HSE06 on r2SCAN+rVV10 geometries predicts that the tetragonal polymorph of HfO2 (P42/nmc) with cerium replacing 6.25% of the host cations (clamped to the polar phase's (001) plane at -3% biaxial strain, in its own lowest orientation, one quasi-random Hf30Ce2O64 cell) (remark: the same calculation in r2SCAN+rVV10 missed its lab check) has an energy difference from the polar Pca2_1 film, E − E_film(Pca2_1) of 20.1 meV per formula unit. r2SCAN+rVV10 gives t-phase HfO2 (space group P42/nmc) (clamped to the polar phase's (001) plane at 0% biaxial strain, in its own lowest orientation) (remark: this method missed its lab check) an energy difference from the polar Pca2_1 film, E − E_film(Pca2_1) of 85.8 meV per formula unit. DFT (LDA) predicts that Gd-doped antipolar orthorhombic Pbca ZrO2 with 6.25% Gd on the cation sites and 1.56% charge-compensating O vacancies on the O sites (clamped to the polar phase's (111) plane at 0% biaxial strain, in its own lowest orientation, one quasi-random Zr30Gd2O63 cell) (remark: not checked against measurements) has an energy difference from the polar Pca2_1 film, E − E_film(Pca2_1) of -7.5 meV per formula unit. HSE06 on r2SCAN+rVV10 geometries predicts that Mg-doped monoclinic HfO2 (P21/c) with Mg on 3.12% of cation sites and charge-compensating vacancies on 1.56% of O sites (clamped to the polar phase's (111) plane at -3% biaxial strain, in its own lowest orientation, one quasi-random Hf31MgO63 cell) (remark: not checked against measurements; the monoclinic phase is strongly distorted) has an energy difference from the polar Pca2_1 film, E − E_film(Pca2_1) of -45.4 meV per formula unit. r2SCAN+rVV10 predicts that substoichiometric antipolar Pbca HfO2 missing 1.56% of its oxygen atoms, with the vacancies uncompensated (clamped to the polar phase's (111) plane at 0% biaxial strain, in its own lowest orientation, Hf32O63 cell) (remark: not checked against measurements) has an energy difference from the polar Pca2_1 film, E − E_film(Pca2_1) of -19.5 meV per formula unit. RPA@r2SCAN on r2SCAN+rVV10 geometries predicts that ZrO2, polar orthorhombic phase (Pca21) (clamped to the polar phase's (001) plane at 0% biaxial strain, in its own lowest orientation) (remark: not checked against measurements) has an energy difference from the polar Pca2_1 film, E − E_film(Pca2_1) of 0.0 meV per formula unit. HSE06 on r2SCAN+rVV10 geometries gives Mg-doped monoclinic ZrO2 (P21/c) with Mg on 3.12% of cation sites and charge-compensating vacancies on 1.56% of O sites (clamped to the polar phase's (001) plane at -3% biaxial strain, in its own lowest orientation, one quasi-random Zr31MgO63 cell) (remark: not checked against measurements) an energy difference from the polar Pca2_1 film, E − E_film(Pca2_1) of -46.1 meV per formula unit. DFT (LDA) gives polar orthorhombic (Pca21) Hf0.5Zr0.5O2 with Ce on 6.25% of the cation sites (clamped to the polar phase's (001) plane at -1% biaxial strain, in its own lowest orientation, one quasi-random Hf15Zr15Ce2O64 cell) (remark: not checked against measurements) an energy difference from the polar Pca2_1 film, E − E_film(Pca2_1) of 0.0 meV per formula unit. HSE06 on r2SCAN+rVV10 geometries gives the tetragonal polymorph of HfO2 (P42/nmc) with titanium replacing 6.25% of the host cations (clamped to the polar phase's (111) plane at +1% biaxial strain, in its own lowest orientation, one quasi-random Hf30Ti2O64 cell) (remark: the same calculation in r2SCAN+rVV10 missed its lab check; the tetragonal cell is distorted, and is tetragonal only on average) an energy difference from the polar Pca2_1 film, E − E_film(Pca2_1) of 49.7 meV per formula unit. HSE06 on r2SCAN+rVV10 geometries gives P21/c Hf0.5Zr0.5O2 with 6.25% of the cations replaced by Ti (clamped to the polar phase's (001) plane at -3% biaxial strain, in its own lowest orientation, one quasi-random Hf15Zr15Ti2O64 cell) (remark: not checked against measurements) an energy difference from the polar Pca2_1 film, E − E_film(Pca2_1) of -60.2 meV per formula unit. r2SCAN+rVV10 gives antipolar orthorhombic (Pbca) Hf0.5Zr0.5O2 with Ga on 6.25% of the cation sites and compensating vacancies on 1.56% of the O sites (clamped to the polar phase's (001) plane at 0% biaxial strain, in its own lowest orientation, one quasi-random Hf15Zr15Ga2O63 cell) (remark: not checked against measurements) an energy difference from the polar Pca2_1 film, E − E_film(Pca2_1) of -2.1 meV per formula unit. DFT (LDA) predicts that the tetragonal polymorph of ZrO2 (P42/nmc) with germanium replacing 6.25% of the host cations (clamped to the polar phase's (001) plane at -2% biaxial strain, in its own lowest orientation, one quasi-random Zr30Ge2O64 cell) (remark: the same calculation in r2SCAN+rVV10 missed its lab check) has an energy difference from the polar Pca2_1 film, E − E_film(Pca2_1) of -42.7 meV per formula unit.